First-principles data

r2SCAN+rVV10 gives C8H16Cl5NbO2 in P-1 a m_e* (DOS) of 16 m0, an effective DOS N_c (T = 300 K) of 1.6e+21 cm^-3, a spacing of the two lowest CBs of 0.00 eV, a hole effective mass of 7.0 m0, a hole density-of-states effective mass of 6.8 m0 and a N_v at room temperature of 4.4e+20 cm^-3. r²SCAN predicts that KC3O3 in Fddd, No. 70 has a m_e* (DOS) of 6.1 m0, an effective DOS N_c (T = 300 K) of 3.8e+20 cm^-3, a spacing of the two lowest CBs of 0.00 eV, a hole effective mass of 5.9 m0, a hole density-of-states effective mass of 7.7 m0 and a N_v at room temperature of 5.4e+20 cm^-3. r2SCAN+rVV10 gives CuLaSrTe2S in Cmcm, No. 63 a m_e* (DOS) of 0.60 m0, an effective DOS N_c (T = 300 K) of 1.2e+19 cm^-3, a spacing of the two lowest CBs of 0.45 eV, a hole effective mass of 0.87 m0, a hole density-of-states effective mass of 1.5 m0 and a N_v at room temperature of 4.4e+19 cm^-3. r²SCAN predicts that LiY(CN2)2 in Pbcn has a m_e* (DOS) of 2.7 m0, an effective DOS N_c (T = 300 K) of 1.1e+20 cm^-3, a spacing of the two lowest CBs of 0.00 eV, a hole effective mass of 1.9 m0, a hole density-of-states effective mass of 2.4 m0 and a N_v at room temperature of 9.3e+19 cm^-3. r²SCAN gives K2ZnN4H8 in P21/c, No. 14 a m_e* (DOS) of 0.44 m0, an effective DOS N_c (T = 300 K) of 7.4e+18 cm^-3, a spacing of the two lowest CBs of 0.93 eV, a hole effective mass of 13 m0, a hole density-of-states effective mass of 13 m0 and a N_v at room temperature of 1.2e+21 cm^-3. r²SCAN gives NaLa(SeO3)2 in P21/c a m_e* (DOS) of 1.9 m0, an effective DOS N_c (T = 300 K) of 6.4e+19 cm^-3, a spacing of the two lowest CBs of 0.09 eV, a hole effective mass of 2.6 m0, a hole density-of-states effective mass of 5.3 m0 and a N_v at room temperature of 3e+20 cm^-3. r²SCAN predicts that TcAcNa2N4 in Pmn21, No. 31 has a m_e* (DOS) of 5.1 m0, an effective DOS N_c (T = 300 K) of 2.9e+20 cm^-3, a spacing of the two lowest CBs of 0.00 eV, a hole effective mass of 3.7 m0, a hole density-of-states effective mass of 9.1 m0 and a N_v at room temperature of 6.9e+20 cm^-3. r2SCAN+rVV10 predicts that Cd2SiTe4 in I-42m, No. 121 has a m_e* (DOS) of 0.85 m0, an effective DOS N_c (T = 300 K) of 2e+19 cm^-3, a spacing of the two lowest CBs of 0.55 eV, a hole effective mass of 0.72 m0, a hole density-of-states effective mass of 1.2 m0 and a N_v at room temperature of 3.5e+19 cm^-3. r²SCAN predicts that Sc2Te3O9 in P63/m, No. 176 has a m_e* (DOS) of 3.6 m0, an effective DOS N_c (T = 300 K) of 1.7e+20 cm^-3, a spacing of the two lowest CBs of 0.42 eV, a hole effective mass of 8.3 m0, a hole density-of-states effective mass of 16 m0 and a N_v at room temperature of 1.6e+21 cm^-3. r²SCAN gives GaCu2AsSe4 in I-42m, No. 121 a m_e* (DOS) of 0.75 m0, an effective DOS N_c (T = 300 K) of 1.6e+19 cm^-3, a spacing of the two lowest CBs of 0.80 eV, a hole effective mass of 0.71 m0, a hole density-of-states effective mass of 1.8 m0 and a N_v at room temperature of 6.2e+19 cm^-3. r2SCAN+rVV10 predicts that C26H32F2S2 in P-1, No. 2 has a m_e* (DOS) of 5.6 m0, an effective DOS N_c (T = 300 K) of 3.4e+20 cm^-3, a spacing of the two lowest CBs of 1.04 eV, a hole effective mass of 13 m0, a hole density-of-states effective mass of 12 m0 and a N_v at room temperature of 1e+21 cm^-3. r²SCAN gives TiMnCsS3 in P-1, No. 2 a m_e* (DOS) of 3.2 m0, an effective DOS N_c (T = 300 K) of 1.4e+20 cm^-3, a spacing of the two lowest conduction bands in the spin channel of the CBM of 0.12 eV, a separation between the spin-up and spin-down conduction band minima of 0.03 eV, a hole effective mass of 7.7 m0 and a hole density-of-states effective mass of 6.6 m0. r2SCAN+rVV10 predicts that SnTl2SeS in P21/m, No. 11 has a m_e* (DOS) of 1.0 m0, an effective DOS N_c (T = 300 K) of 2.5e+19 cm^-3, a spacing of the two lowest CBs of 0.00 eV, a hole effective mass of 0.22 m0, a hole density-of-states effective mass of 0.26 m0 and a N_v at room temperature of 3.3e+18 cm^-3. r2SCAN+rVV10 gives PuNp2K3S6 in C2/m, No. 12 a m_e* (DOS) of 6.3 m0, an effective DOS N_c (T = 300 K) of 3.9e+20 cm^-3, a spacing of the two lowest conduction bands in the spin channel of the CBM of 0.00 eV, a separation between the spin-up and spin-down conduction band minima of 0.64 eV, a hole effective mass of 2.2 m0 and a hole density-of-states effective mass of 3.4 m0. r²SCAN gives YBa4SbO8 in Cmmm, No. 65 a m_e* (DOS) of 0.57 m0, an effective DOS N_c (T = 300 K) of 1.1e+19 cm^-3, a spacing of the two lowest CBs of 0.74 eV, a hole effective mass of 5.6 m0, a hole density-of-states effective mass of 5.9 m0 and a N_v at room temperature of 3.6e+20 cm^-3. r2SCAN+U+rVV10 gives IrNiKCl6 in P312, No. 149 a m_e* (DOS) of 11 m0, an effective DOS N_c (T = 300 K) of 8.7e+20 cm^-3, a spacing of the two lowest conduction bands in the spin channel of the CBM of 0.00 eV, a separation between the spin-up and spin-down conduction band minima of 0.22 eV, a hole effective mass of 6.3 m0 and a hole density-of-states effective mass of 8.1 m0. r2SCAN+rVV10 gives AlRbCs2Sb2 in Ibam, No. 72 a m_e* (DOS) of 0.20 m0, an effective DOS N_c (T = 300 K) of 2.3e+18 cm^-3, a spacing of the two lowest CBs of 0.39 eV, a hole effective mass of 0.89 m0, a hole density-of-states effective mass of 1.6 m0 and a N_v at room temperature of 4.9e+19 cm^-3. r²SCAN predicts that CoGeTe in Pbca, No. 61 has a m_e* (DOS) of 0.98 m0, an effective DOS N_c (T = 300 K) of 2.4e+19 cm^-3, a spacing of the two lowest CBs of 0.02 eV, a hole effective mass of 0.69 m0, a hole density-of-states effective mass of 1.5 m0 and a N_v at room temperature of 4.4e+19 cm^-3. r2SCAN+U gives double perovskite MoNiBa2O6 a m_e* (DOS) of 4.5 m0, an effective DOS N_c (T = 300 K) of 2.4e+20 cm^-3, a spacing of the two lowest conduction bands in the spin channel of the CBM of 0.13 eV, a hole effective mass of 2.6 m0, a hole density-of-states effective mass of 7.4 m0 and a N_v at room temperature of 5.1e+20 cm^-3. r2SCAN+U gives Fe2AcYO6 in Cm, No. 8 a m_e* (DOS) of 16 m0, an effective DOS N_c (T = 300 K) of 1.6e+21 cm^-3, a spacing of the two lowest conduction bands in the spin channel of the CBM of 0.02 eV, a hole effective mass of 1.0 m0, a hole density-of-states effective mass of 1.7 m0 and a N_v at room temperature of 5.5e+19 cm^-3. r²SCAN predicts that FrAlO2 in Fd-3m has a m_e* (DOS) of 0.29 m0, an effective DOS N_c (T = 300 K) of 3.8e+18 cm^-3, a spacing of the two lowest CBs of 1.88 eV, a hole effective mass of 2.0 m0, a hole density-of-states effective mass of 10 m0 and a N_v at room temperature of 8e+20 cm^-3. r2SCAN+U+rVV10 gives K2TlMoCl8 in P2/m a m_e* (DOS) of 2.9 m0, an effective DOS N_c (T = 300 K) of 1.2e+20 cm^-3, a spacing of the two lowest conduction bands in the spin channel of the CBM of 0.20 eV, a hole effective mass of 32 m0, a hole density-of-states effective mass of 13 m0 and a N_v at room temperature of 1.1e+21 cm^-3. r²SCAN predicts that Ag3(AsO4)2 in P1 has a m_e* (DOS) of 3.9 m0, an effective DOS N_c (T = 300 K) of 1.9e+20 cm^-3, a spacing of the two lowest conduction bands in the spin channel of the CBM of 0.14 eV, a separation between the spin-up and spin-down conduction band minima of 0.06 eV, a hole effective mass of 3.6 m0 and a hole density-of-states effective mass of 3.3 m0. r2SCAN+rVV10 gives Sr3RaCl8 in I4/mmm, No. 139 a m_e* (DOS) of 0.48 m0, an effective DOS N_c (T = 300 K) of 8.3e+18 cm^-3, a spacing of the two lowest CBs of 0.25 eV, a hole effective mass of 1.3 m0, a hole density-of-states effective mass of 3.9 m0 and a N_v at room temperature of 1.9e+20 cm^-3.